Calculated properties

PNSe (space group I212121)
functional: LDA
lowest optical phonon at the zone centre (negative if imaginary): 52.64 cm⁻¹
mean electronic relative permittivity: 6.216
long-wavelength refractive index (mean over directions): 2.493

TaPdZn2 (space group P4/mmm)
functional: PBEsol
density of states within about 0.2 eV of the Fermi level: 0.387 states/eV per atom
mean Fermi velocity: 5.576 10⁵ m/s
shear modulus (Hill average): 52.53 GPa
Young's modulus (Hill average): 142.8 GPa
elastic constant C11: 249.5 GPa
elastic constant C12: 115.2 GPa

hexagonal CoMnGe, +3% uniaxial strain along [11-20]
functional: PBEsol
volume: 11.9 Å³/atom

rhombohedral Zn3Pb2S3Se2 (space group R3m)
functional: r2SCAN
remark: without LO-TO splitting
top optical phonon: 299 cm-1

orthorhombic Cu4KRb3O4 (space group Imm2)
functional: r2SCAN+D4
volume: 22.7 Å³/atom

monoclinic In3BN2As2 (space group Cm)
functional: PBEsol
bulk modulus: 90 GPa

monoclinic In3BP3As (space group Cm)
functional: MS-PBEl
mean electron mass: 0.12 m_e

tetragonal Au2BrI (space group P-42_1m)
functional: r2SCAN+D3(BJ)
hole mass (harmonic mean over directions): 0.588 m_e

monoclinic Sn4MgSe5 (space group C2/m)
functional: r2SCAN
remark: without LO-TO splitting
top optical phonon: 203 cm-1

tetragonal GaHfSc2C (space group P4/mmm)
functional: OFR2
energy of formation: -0.71 eV/atom

cubic InLiCs2Cl6 (space group Fm-3m)
functional: PBEsol
lowest optical phonon at the zone centre (negative if imaginary): 51.08 cm⁻¹

tetragonal AlCuRu (space group P4/nmm)
functional: PET-MAD-S 1.6 (machine-learned potential)
energy of formation: -0.30 eV/atom

monoclinic TiHfO6 (space group Pm)
functional: AK13
remark: doubtful
hole mass (harmonic mean over directions): 6.894 m_e

monoclinic CaSr2BaSe4 (space group P2/m), -1% uniaxial strain along [100]
functional: r2SCAN
remark: without LO-TO splitting
top optical phonon: 188 cm-1

trigonal Bi2SrO6 (space group P-31m), +3% biaxial strain in the (10-10) plane
functional: PET-MAD-S 1.6 (machine-learned potential)
energy relative to the unstrained cell: 11.61 meV/atom
mean in-plane stress, positive in tension: 3.481 GPa

rhombohedral GaCdPdBa (space group R3m), +1% uniaxial strain along [0001]
functional: PBEsol
lowest optical phonon at the zone centre (negative if imaginary): 63.56 cm⁻¹

orthorhombic ScSrBa2 (space group Pmmm)
functional: r2SCAN
volume: 47.5 Å³/atom

tetragonal Ag2Sr4N (space group I4/mmm)
functional: PET-OMat-S (machine-learned potential)
energy of formation: -0.35 eV/atom

trigonal Sn3TiS4Se4 (space group P3m1)
functional: DD-r2SCANH
calculated smallest direct gap: 0.992 eV

hexagonal V2ZrHf3N6 (space group P-6m2)
functional: MACE-MPA-0 (machine-learned potential)
lowest optical phonon at the zone centre (negative if imaginary): 64.59 cm⁻¹

monoclinic Sn3CdSr2 (space group Cm)
functional: r2SCAN
density of states within about 0.2 eV of the Fermi level: 0.291 states/eV per atom
Drude plasma energy (mean over directions): 2.238 eV
resistivity times mean free path, ρλ (mean over directions): 53.10 10⁻¹⁶ Ω m²

cubic In2Ni (space group Fm-3m)
functional: r2SCAN
volume: 19.5 Å³/atom

rhombohedral In2AgLa (space group R3m)
functional: r2SCAN
volume: 25.1 Å³/atom

orthorhombic SnMg2GeN4 (space group Pmn2_1), -0.5% uniaxial strain along [100]
functional: r2SCAN+D3(BJ)-ATM
mean electronic relative permittivity: 5.107
long-wavelength refractive index (mean over directions): 2.260